Formula, Symmetry, measured, Method, Result
trirutile Cr₂WO₆, -, -, r2SCAN+U, shear modulus G 115 GPa; elastic modulus 296 GPa
trigonal Cu₃Sb₂, P-3, -, r2SCAN+rVV10, magnetic moment 0.00 μB per atom
orthorhombic TiV₅ZnGa, Cmmm, -, r2SCAN, formation energy -0.15 eV per atom
cubic KPtTl, F-43m, -, r2SCAN, magnetic moment 0.00 μB per atom
monoclinic YHfSnN₃, Cm, -, r2SCAN+rVV10, formation energy -1.38 eV per atom
PbFCl-type ZrOS, -, -, "r2SCAN, harmonic", "softest optical mode frequency at the Γ point (r2SCAN, negative for an unstable mode) 166 cm-1; frequency of the top phonon branch at Γ at the r2SCAN level, ignoring LO-TO splitting 571 cm-1; lowest cell-doubling phonon frequency (r2SCAN, negative if imaginary) 86 cm-1; r²SCAN minimum phonon frequency (negative if imaginary, otherwise set to 0) 0 cm-1; phonon cutoff frequency from r2SCAN 647 cm-1; centre of gravity of the r²SCAN vibrational density of states 315 cm-1"
monoclinic Al₂O₃(001) surface, C2/m, Al2O3 (phase not stated): mean surface energy = 0.905 J/m² (face), r2SCAN, surface energy 0.47 J/m^2
rhombohedral TiTa₃O₆, R-3, -, r2SCAN+U+rVV10, magnetic moment 0.00 μB per atom